DFT results

monoclinic AgAlBa2S4 (P21/c), 300 K
functional: r2SCAN+rVV10
median mean free path (MFP) of heat-conducting phonons: 20 nm
median group velocity vg of the heat carriers: 2.1 km/s
median lifetime of heat-carrying phonons: 7.7 ps

triclinic O12Y4Zr3 (P1), 300 K
functional: DFT (r2SCAN)
median mean free path (MFP) of heat-conducting phonons: 31 nm
median group velocity vg of the heat carriers: 3.9 km/s
median lifetime of heat-carrying phonons: 6.4 ps

orthorhombic BaCO3 (Pmmn), 300 K
functional: DFT (r2SCAN)
median mean free path (MFP) of heat-conducting phonons: 4.5 nm
median group velocity vg of the heat carriers: 2.3 km/s
median lifetime of heat-carrying phonons: 2.1 ps

Sr3In2As4 (Pnnm), at 300 K
functional: r2SCAN+rVV10
median mean free path (MFP) of heat-conducting phonons: 29 nm
median group velocity vg of the heat carriers: 2.0 km/s
median lifetime of heat-carrying phonons: 12 ps